Simulation summary

* a-In-Ga-Zn-O (In:Ga:Zn = 1:1:2) containing an O_i defect: HSE06 hybrid DFT (remark: a learned potential made the glass; not checked against measurements, and a related check on crystals missed) site-to-site standard deviation of the 0/-2 thermodynamic transition level 0.24 eV, width (standard deviation) of the distribution over sites of VBM-referenced (0/-2) transition levels 0.27 eV
* aqueous cleavage of the Si-Sb bond of SiH2(OH)-SbH2 (a cluster model of antimony-doped silicon) by F⁻, 3 further explicit waters, etchant at 1 mol/L, associative path: ωB97M-V/C-PCM//B3LYP-D4 (remark: this method missed its lab check) ΔG of the reactant complex vs. separated reactants (25 °C) 21.9 kJ mol⁻¹, Gibbs free energy of the first transition state (Si-F bond formation) relative to the separated reactants at 25 °C 36.2 kJ mol⁻¹, ΔG(INT1, adduct) at 25 °C relative to separated reactants -3.9 kJ mol⁻¹, Gibbs energy at 25 °C of the second transition state, where the silicon–antimony bond breaks, referenced to infinitely separated reactants 7.2 kJ mol⁻¹, Gibbs free energy change at 25 °C from the separated reactants to the second intermediate, with the bond broken and a new group bonded to the central atom -13.9 kJ mol⁻¹, ΔG(TS3, H transfer) vs. separated reactants at 25 °C 7.3 kJ mol⁻¹
* monoclinic hafnia (P21/c, #14), interstitial Cu atom (Cu_i), in the lowest form on its migration path: DFT (PBEsol) (remark: a rival form or path lies close; not checked against measurements) V_rel (q = +2, EF = VBM) 6.2 Å3, relaxation volume for q = +2, EF at the CBM 9.2 Å3
* loss of one H atom from adsorbed CH3C(CH3)CH3 to the N/Ti-terminated TiN(100) surface, leaving CH3C(CH2)CH3* and H*: RPBE//rev-vdW-DF2 (remark: not checked against measurements) surface reaction energy ΔE, each adsorbate in its own cell 0.56 eV
* α-Al2O3 (R-3c), C on Al's site next to a vacancy of Al, charge +1, spin 3/2, about C1 symmetry, nucleus: O with 3 Al at 1.87 to 1.98 Å, with the most spin: PBEsol on HSE06 geometries (remark: a state with opposed spins is lower; the ground state is unsure) a_iso(¹⁷O) -8.60 MHz, ¹⁷O axial hyperfine parameter b with A∥ = a + 2b -28.9 MHz, ¹⁷O CQ -7.90 MHz, ∫(ρ↑ − ρ↓) dV over the atom's Voronoi cell 0.571 electrons
* Zr2Au (I4/mmm), r2SCAN structure: r2SCAN + Boltzmann transport with a constant mean free path (remark: this method missed its lab check; the lattice has imaginary phonons at 295 K in one or more functionals) single-band carrier concentration at 295 K from the absolute value of the mean RH 1.74 ×10²² cm⁻³, 295 K Hall mobility per nm of MFP 1.79 cm2/V·s
* SiF2CH3* → SiFCH3* + F* step on the Si-terminated IrSi(011) slab (axes b < a < c): r2SCAN+rVV10//rev-vdW-DF2 (remark: the same calculation in rev-vdW-DF2 missed its lab check) activation barrier relative to the adsorbed reactant 0.09 eV
* clean MgO(100), surface O atom (bonded to C of the adsorbate; 3.5 Å above the adsorbate-free surface's top heavy atom) beside reacted CF2 (split into CO (with O from the slab, on Mg) and 2 × F (on Mg)), coverage 0.71 per nm²: r2SCAN on r2SCAN+rVV10 geometries (remark: other products may be lower; less sure, as electrons probably drifted into a level that the hole pulls down) atoms-in-molecules (AIM) charge on O with the core vacancy present and its charge counted -0.65 e
* gas-phase reaction CoCl2(tmeda) → CoCl2 + tmeda, tmeda: tetramethylethylenediamine: PBE0-D3(BJ) length of the Co-N bond to the dissociating ligand before dissociation 2.127 angstrom, total bond order to the leaving ligand (Wiberg-Mayer analysis) 0.47, Bader charge of the leaving ligand in the reactant 0.22 e, De to unrelaxed fragments 289 kJ mol⁻¹
* amorphous TiO2 with 4.1 OH per nm², reaction O-[C3H9Si]* + HfCl4 → O-HfCl3* + [C3H9Si]Cl at a full inhibitor layer of (dimethylamino)trimethylsilane (bound by SiMe3(NMe2) + H* → SiC3H9* + C2H7N; 3.4 per nm²), 1.46 nm² cell, gas at 10 Pa: transition-state theory on HSE06-D3(BJ)//r2SCAN+rVV10 (remark: not checked against measurements; from a constrained structure, not a true saddle; includes a rearrangement of the surface; one patch of a glass that a learned potential made; the top may be a constrained point on the way into the layer; with estimated vibrations) log10(net TOF / s⁻¹) at 150 °C, without competing reactions 0.4, log10(net TOF / s⁻¹) at 250 °C, without competing reactions 0.2, log10(net TOF / s⁻¹) at 350 °C, without competing reactions 0.1
* Pca2₁ ZrO2 with La on 6.25% and Nb on 6.25% of the cation sites, (001) film at 0% biaxial strain, one quasi-random Zr28La2Nb2O64 cell, single domain, axis 1 the long one and 3 along the polarization as counted from fluorite: DFT (PBEsol) (remark: not checked against measurements) piezoelectric coefficient e33 -1.81 C m⁻², piezoelectric coefficient e31 -1.90 C m⁻², piezoelectric coefficient e32 -1.80 C m⁻², piezoelectric coefficient e15 -0.29 C m⁻², piezoelectric coefficient e24 0.86 C m⁻²
* a-InGaZnO (In:Ga:Zn = 2:1:1), O atom (bonded to 1 In, 1 Ga and 2 Zn; 3.69 Å from the defect) at interstitial H (charge +1; as a hydroxyl; nearest metals Ga at 2.5 Å, Zn at 2.6 Å, In at 2.7 Å, Zn at 2.8 Å and In at 3.0 Å): HSE06 on r2SCAN geometries (remark: such values missed their lab check; a learned potential made the glass; includes a lasting rearrangement of the glass) ¹⁷O QCC (C_Q) 4.05 MHz